{"formula": "2H-AlN", "case": "Hf atom occupying an Al lattice site, in its lowest form at each charge", "xc": "r2SCAN meta-GGA", "remark": "not checked against measurements", "relaxation volume ΔV_rel of the 0 charge state [Å³]": 9.6, "biaxial strain coefficient of the formation energy, (001) plane, tensile strain positive, charge state q = 0 [meV/%]": -199, "lowest slope of formation energy vs. tensile strain among defect orientations, uniaxial stress along [100], charge 0 [meV/%]": -76, "maximum ∂E_form/∂ε over orientations, uniaxial tension along [100] with lateral relaxation, charge state 0 [meV/%]": -61}
{"formula": "α-Al2O3", "sg": "R-3c", "case": "C on O's site next to a vacancy of O, charge -1, spin 1/2, about C1 symmetry, nucleus: O with 4 Al at 1.86 to 1.97 Å, 1.97 Å from the atom with the most spin", "xc": "PBEsol on HSE06 geometries", "¹⁷O isotropic hyperfine coupling constant [MHz]": -20.6, "b(¹⁷O) in A∥ = a + 2b [MHz]": -4.13, "electric quadrupole interaction constant eQV_zz/h of O-17 [MHz]": 1.95, "site spin magnetisation (Voronoi-cell integration) [electrons]": 0.035}
{"formula": "Mo", "sg": "Im-3m, #229", "case": "S_i at the pure edge dislocation, b = (1/2)⟨111⟩,, Burgers vector 1/2⟨111⟩, line along ⟨112⟩, glide plane (110), one defect per 7.7 Å of line", "xc": "GGA-PBEsol", "nearest-neighbor distance of S at the dislocation core [Å]": 2.26, "Löwdin Q(S), core site [e]": 0.12, "core-centre distance of the minimum-energy site [Å]": 1.4, "Voronoi excess volume of its most favourable core site before segregation [%]": 6.9}
{"formula": "HCN* decomposition into CH* and N* on iridium (111) precovered with 5.8 CH nm⁻²", "case": "1.03 nm² cell", "xc": "harmonic transition-state theory on rev-vdW-DF2", "remark": "this method missed its lab check on clean surfaces' barriers", "log10 of the forward rate coefficient in s⁻¹ at 200 °C": -0.8, "log10 of the forward rate coefficient in s⁻¹ at 300 °C": 1.5, "log10 of the forward rate coefficient in s⁻¹ at 400 °C": 3.2, "lg(k_rev/s⁻¹) at 300 °C, site-normalised, unit coverages": -2.2, "base-10 logarithm of the reaction probability per incident gas molecule at 300 °C, if not blocked by the layer": -7.1}
{"formula": "gas-phase reaction Ru(CO)4(OH2) → Ru(CO)3(OH2) + CO", "xc": "a collision-limit estimate on ωB97M-V//PBE0-D3(BJ)", "remark": "not checked against measurements", "upper-limit estimate of log10(k∞ / s⁻¹) at T = 200 °C": 6.9, "upper-limit estimate of log10(k∞ / s⁻¹) at T = 300 °C": 8.8, "upper-limit estimate of log10(k∞ / s⁻¹) at T = 400 °C": 10.1}
{"formula": "a free-standing (101) film of 5 cation layers cut from tetragonal (P42/nmc) HfO2", "case": "indexed on a 3.6 × 3.6 × 5.2 Å cell, with 4 × (O added as a peroxide) on each face per 45 Å² cell", "xc": "r2SCAN+rVV10", "remark": "not checked against measurements; the film left that phase as it relaxed, and what it became depends on the search", "average bond length d_avg in cation layer 1 counted from the side where the vacuum level is higher [Å]": 2.136, "average bond length d_avg in cation layer 2 counted from the side where the vacuum level is higher [Å]": 2.100, "average bond length d_avg in cation layer 3 counted from the side where the vacuum level is higher [Å]": 2.097, "average bond length d_avg in cation layer 4 counted from the side where the vacuum level is higher [Å]": 2.109, "average bond length d_avg in cation layer 5 counted from the side where the vacuum level is higher [Å]": 2.137}
{"formula": "a-InGaZnO4 obtained at a quenching rate of 270 K ps⁻¹", "case": "O atom (bonded to 1 In, 2 Ga and 1 Zn at 1.91 to 2.15 Å), defect-free, quenched sample 6", "xc": "r2SCAN meta-GGA", "remark": "such values missed their lab check; a learned potential made the glass", "NQCC C_Q for ¹⁷O [MHz]": -2.58, "η (EFG)": 0.54}
{"formula": "heavily thallium-doped germanium (Fd-3m, 3.12% of sites substituted, 1.4×10²¹ cm⁻³)", "case": "periodic array of neutral dopants, at the undoped r2SCAN lattice, no spin-orbit coupling, conduction band edge taken at L", "xc": "LAK on r2SCAN geometries", "remark": "not checked against measurements", "change in VBM energy due to doping, with the host atom cores as reference [eV]": 0.297, "remaining spectral weight at the top of the valence band [%]": 86, "Tl character at the top of the valence band [%]": 7.2, "CBM energy of the doped crystal relative to the pristine CBM, after alignment at the host cores [eV]": 0.095, "Bloch character retained by the conduction band edge [%]": 91, "percentage contribution of thallium to the conduction band minimum (CBM) [%]": 1.9}
{"formula": "O vacancy with two H inside, in amorphous InGaZnO (cation ratio In:Ga:Zn = 1:1:4)", "case": "5 sampled sites that can trap electrons, Fermi level at the conduction band minimum", "xc": "HSE06 (relaxed in HSE06)", "remark": "a learned potential made the glass; not checked against measurements", "site fraction with stable q = +2 [%]": 100}
{"formula": "(101) face of alpha-cristobalite SiO2 carrying 4.9 hydroxyls per square nanometre as single silanols", "case": "surface O atom (bonded to Si, and to Hf of the adsorbate; 0.1 Å above the adsorbate-free surface's top heavy atom) beside the adsorbed product of the step O-Hf(MeCp)2(OMe)* → O-HfH(MeCp)2* + H2C=O (earlier: Hf(MeCp)2Me(OMe) binds at O-H and loses Me as CH4), coverage 0.61 per nm²", "xc": "HSE06 ΔSCF on r2SCAN+rVV10 geometries", "remark": "its lab check passed, but had no case like this; the product may have lower forms", "O 1s core-electron binding energy (CEBE) from the adsorbate-free substrate's vacuum level on a scale anchored to one measured line [eV]": 536.48, "XPS chemical shift of O 1s from the substrate component [eV]": -1.48}
{"formula": "Si(100)-(2×1), with one H on each dimer atom", "case": "reaction Si-H* + SiH2I2 → Si-I* + SiH3I, 1.18 nm² cell, gas at 10 Pa", "xc": "transition-state theory on HSE06-D3(BJ)//r2SCAN+rVV10", "remark": "not checked against measurements", "log10 of the first-order rate constant for desorption of the gaseous product in s⁻¹ at 250 °C": 13.0}
{"formula": "CH3CCH adsorbate on Rh(111)", "xc": "rev-vdW-DF2", "remark": "this method missed its lab check", "adsorption energy E_ads (negative = bound) [eV]": -2.83, "formation energy with CH4(g) and H2(g) as reference states [eV]": 2.00}
{"formula": "bcc W(110) under a thin melt-quenched WO3 layer", "case": "layer of 42 atoms per nm², mean of 2 samples, 114 Å² surface cell", "xc": "PBEsol + SOC + Boltzmann transport", "remark": "the same calculation in r2SCAN missed its lab check; a learned potential made the layer", "surface diffuseness 1 − p (0 = fully specular)": 0.683, "Δρ·d per surface, thick-film limit, averaged over current directions [μΩ cm nm]": 10.76, "Δρ·d per surface, thick-film limit, I ∥ [001] [μΩ cm nm]": 12.96, "Δρ·d per surface, thick-film limit, I ∥ [1-10] [μΩ cm nm]": 8.55}
{"formula": "otherwise hydrogen-covered silicon (001)-(2×1) surface", "case": "reaction Cl* + H* → HCl(g) (recombinative desorption) at facing atoms of two dimer rows (Si-Cl and Ge-H), 2.36 nm² cell", "xc": "rev-vdW-DF2//r2SCAN+rVV10", "remark": "not checked against measurements; a state with two lone dangling bonds may have a lower, spin-polarized form", "reaction energy to the separated products [eV]": 2.82}
{"formula": "polar orthorhombic (Pca21) ZrO2 with Mg on 6.25% of the cation sites and compensating vacancies on 3.12% of the O sites", "case": "(001) film at 0% biaxial strain, one quasi-random Zr30Mg2O62 cell, single domain, axis 1 the long one and 3 along the polarization as counted from fluorite", "xc": "r2SCAN meta-GGA", "remark": "not checked against measurements", "piezoelectric stress coefficient e33 [C/m2]": -0.22, "piezoelectric stress coefficient e31 [C/m2]": 0.48, "piezoelectric stress coefficient e32 [C/m2]": -1.50, "piezoelectric stress coefficient e15 [C/m2]": 0.06, "piezoelectric stress coefficient e24 [C/m2]": 1.00}
{"formula": "a-Ga-Zn-O (Ga:Zn = 1:5) containing an H_i defect", "xc": "HSE06 (relaxed in HSE06)", "remark": "a learned potential made the glass; not checked against measurements", "standard deviation across sites of the minimum activation energy for a single proton jump to another O, in the +1 charge state [eV]": 0.28, "standard deviation among sites of the lowest barrier to a single H jump between cations, q = -1 [eV]": 0.33}
{"formula": "gas-phase formation of GaClF2 and HF from GaF3 and HCl by protonolysis", "xc": "transition-state theory with Eckart tunneling on ωB97M-V//ωB97X-D3(BJ)", "remark": "this method missed its lab check on rates; overstated, as the saddle lies below the reactants", "base-10 logarithm of the high-pressure-limit probability of reaction per collision at 100 °C": -0.1, "base-10 logarithm of the high-pressure-limit probability of reaction per collision at 200 °C": -0.4, "base-10 logarithm of the high-pressure-limit probability of reaction per collision at 300 °C": -0.8, "base-10 logarithm of the high-pressure-limit probability of reaction per collision at 400 °C": -1.2}
{"formula": "gaseous B(CF3)3", "case": "name: tris(trifluoromethyl)borane", "xc": "B2GP-PLYP-D3(BJ)//ωB97X-D3(BJ)", "IE_v [eV]": 13.51}
{"formula": "OH adsorbed on bare TiN(100)", "case": "coverage 0.86 per nm², intact", "xc": "vdW-DF2", "shortest O_ads–Ti_surf bond distance [Å]": 1.89}
{"formula": "Si2N• center near the Si4O5N2/Si(001) interface", "case": "4.6 Å into the amorphous Si4O5N2 from interface 2, total charge 0, reaction: N-H + H′2 → N-H′ + HH′", "xc": "r2SCAN + transition-state theory with a kT/h prefactor", "remark": "one path at one site in one model; not checked against measurements", "log10(k_reverse [s⁻¹]) at 125 °C, incl. ZPE": -25.0, "log10(k_reverse [s⁻¹]) at 400 °C, incl. ZPE": -9.3}
{"formula": "gaseous WH4", "case": "name: tungsten tetrahydride", "xc": "ωB97M-V//ωB97X-D3(BJ)", "weight of W-centered 5d orbitals in the relaxed anion's excess-electron orbital [%]": 69, "weight of H-centered 1s orbitals in the relaxed anion's excess-electron orbital [%]": 24, "contribution from outside the free atoms' occupied shells to the extra electron's orbital in the optimised anion [%]": 8, "r_rms (added-electron orbital, anion at its optimized geometry) [Å]": 1.8}
{"formula": "α-As2Te3", "sg": "C2/m", "case": "W on As's site, on the 4i site with 6 Te neighbours at a mean 2.87 Å", "xc": "HSE06 hybrid DFT", "remark": "spin-orbit coupling matters here, and is left out; less sure for a partly filled d or f shell; a charge may not be stable; this method missed its lab check", "ε(+3/+2) − Ev [eV]": 0.07, "Ec − ε(+3/+2) [eV]": 0.69, "ε(+2/+1) − Ev [eV]": 0.11, "Ec − ε(+2/+1) [eV]": 0.65}
{"formula": "Hf0.5Zr0.5O2 in the monoclinic P21/c structure, La content 6.25% of cation sites, oxygen-vacancy content 1.56% compensating and 1.56% uncompensated, per oxygen site", "case": "stress-free, one quasi-random Hf15Zr15La2O62 cell", "xc": "r2SCAN+rVV10", "effective coordination number around La": 5.6, "average bond length of La [Å]": 2.387, "effective coordination number around Hf": 6.6, "average bond length of Hf [Å]": 2.127, "effective coordination number around Zr": 6.6, "average bond length of Zr [Å]": 2.141}
{"formula": "amorphous In-Zn oxide (In:Zn = 1:3)", "case": "Zn atom (bonded to 4 O; to 5 O without the defect; 2.69 Å from the defect) at interstitial H (charge -1; as a hydroxyl; nearest metals Zn at 2.2 Å, Zn at 2.3 Å, In at 2.5 Å, In at 2.6 Å and In at 2.6 Å)", "xc": "LAK on r2SCAN geometries", "remark": "such values missed their lab check; a learned potential made the glass; it may ionize in a larger cell; metals trap two of the electrons, and in HSE06 such forms are almost never as stable as charge +1; includes a lasting rearrangement of the glass", "⁶⁷Zn quadrupole coupling constant (C_Q) [MHz]": -10.2}
{"formula": "gaseous SbPhCl2", "case": "name: dichloro(phenyl)antimony", "xc": "PBE0-D3(BJ)//ωB97X-D3(BJ)", "remark": "not checked against measurements", "IE_v [eV]": 9.24, "AIE [eV]": 8.82, "electron affinity (vertical) [eV]": 0.50, "electron affinity (adiabatic) [eV]": 1.75, "vertical detachment energy of the anion [eV]": 3.26}
{"formula": "AlMe2Cl on the clean (100) surface of copper", "case": "coverage 0.99 per nm², intact", "xc": "rev-vdW-DF2", "remark": "the same calculation in r2SCAN+rVV10 missed its lab check; counts from the monomer, though the vapour can be largely dimers", "adsorption energy (negative if bound) [eV]": -1.15}
{"formula": "tantalum molybdenum nitride (TaMoN)", "sg": "P4/nmm, #129", "xc": "GGA-PBEsol", "remark": "not checked against measurements; the lattice has imaginary phonons at 295 K in one or more functionals", "ballistic conductance per unit area across the (001) plane [×10¹⁵ S/m²]": 0.241, "ballistic conductance per unit area across the (100) plane [×10¹⁵ S/m²]": 0.768, "ballistic conductance per unit area across the (110) plane [×10¹⁵ S/m²]": 0.674, "ballistic conductance per unit area across the (101) plane [×10¹⁵ S/m²]": 0.717, "ballistic conductance per unit area across the (111) plane [×10¹⁵ S/m²]": 0.656, "⟨G/A⟩ in the ballistic limit, averaged over all plane normals [×10¹⁵ S/m²]": 0.594}
{"formula": "Sn-doped monoclinic ZrO2 (P21/c) with 25% of cation sites substituted", "case": "stress-free, one quasi-random Zr24Sn8O64 cell", "xc": "r2SCAN meta-GGA", "remark": "not checked against measurements", "energy relative to the polar orthorhombic Pca2_1 phase [meV per formula unit]": -37.8}
{"formula": "clean Ru(0001)", "case": "reaction MoO2Br2 → MoOBr2* + O*, 1.01 nm² cell", "xc": "RPBE//r2SCAN+rVV10", "remark": "not checked against measurements; a structure isn't fully relaxed; other bonds change too", "reaction energy to the adsorbed products relative to the separated reactants (annealed surface) [eV]": -1.27}
{"formula": "NiCo2S4", "sg": "Fd-3m", "case": "r2SCAN structure", "xc": "HSE06 hybrid DFT", "product of bulk resistivity and electron mean free path, ρ₀λ, for constant mean free path [×10⁻¹⁶ Ω m²]": 19.9}
{"formula": "Si vacancy on Si-terminated W5Si3-type W5Si3(110)", "case": "ideal cut", "xc": "RPBE", "remark": "the same calculation in r2SCAN missed its lab check on pure metals' adatoms; a lower path may exist; uses lower magnetic states in which it wasn't relaxed; another, rearranged cut of this plane is lower", "hopping barrier across [001] [eV]": 2.09, "sum of formation and migration energies for diffusion across [001], stoichiometric composition at 300 °C [eV]": 2.31}
{"formula": "a-Si3N4 surface bearing 4.3 NH2 groups and 4.3 NH groups per nm²", "case": "reaction [C6H3N3]H* + RuO4 → [C6H3N3]ORuO2(OH)* at a full inhibitor layer of benzotriazole (bound by benzotriazole + NH2* → C6H4N3* + NH3; 3.4 per nm²), 1.16 nm² cell, gas at 10 Pa", "xc": "transition-state theory on r2SCAN+rVV10", "remark": "not checked against measurements; its edge-sharing tetrahedra may be unusually reactive; one patch of a glass that a learned potential made; the slab has a lower form; with estimated vibrations", "Arrhenius activation energy of the reaction from the adsorbed state at 250 °C [eV]": 0.95, "log10 of the pre-exponential factor for the reaction from the adsorbed state in s⁻¹ at 250 °C": 11.8, "base-10 logarithm of the unimolecular rate constant from the adsorbed state in s⁻¹ at 250 °C": 2.7, "base-10 logarithm of the reverse rate coefficient in s⁻¹ at 250 °C": -5.0, "log10 of the probability of reaction per gas-surface collision at 250 °C": -6.8}